crystal; space group; system; functional; remark; result
anatase TiO2 (I41/amd) with W on 6.25% of the Ti sites (1.8×10²¹ cm⁻³); -; periodic array of neutral dopants, at the undoped r2SCAN lattice, no spin-orbit coupling; TASK on r2SCAN geometries; the same calculation in HSE06 missed its lab check; calculated change in the band gap on doping (between the host-like band edges) 0.024 eV
HfZrO4; Pc; La on Zr's site next to Y on Hf's site, polar orthorhombic phase, Hf and Zr in alternate (001) planes, charge -1, spin 1/2, about C1 symmetry, nucleus: O with 1 O at 2.08 Å, 2 Hf at 2.19 to 2.34 Å and 2 Zr at 2.21 to 2.27 Å, 2.08 Å from the atom with the most spin; PBEsol on HSE06 geometries; this charge is never the stable one; "isotropic ¹⁷O hyperfine coupling a -46.9 MHz; axial ¹⁷O hyperfine coupling b (A∥ = a + 2b) -55.1 MHz; quadrupole coupling eQVzz/h of ¹⁷O -5.11 MHz; net spin on the atom (in its Voronoi cell) 0.349 electrons"